DFT results

2H-WS2 in P63/mmc, vacancy of W, net spin 0 μB at charge 0 and 1 μB at charge -1 by r²SCAN (remark: such values missed their lab check) -> lattice relaxation energy in charge state 0, starting from the relaxed structure of charge state -1 0.06 eV, Huang–Rhys factor S for relaxation in charge state 0 from the geometry of charge state -1 3.6, effective phonon energy ħΩ in charge state 0, along the 0/-1 configuration coordinate 16 meV, lattice relaxation energy in charge state -1, starting from the relaxed structure of charge state 0 0.06 eV, Huang–Rhys factor S for relaxation in charge state -1 from the geometry of charge state 0 3.7, effective phonon energy ħΩ in charge state -1, along the 0/-1 configuration coordinate 17 meV
amorphous Ru45Al30N25, melt-quenched, atoms at rest by LDA + Kubo-Greenwood on PBEsol geometries (remark: the same calculation in r2SCAN missed its lab check on glasses; its elements have begun to separate, so it may depend on the cell's size; not fully relaxed; a learned potential made the glass) -> residual electrical resistivity ρ_res 243 uOhm cm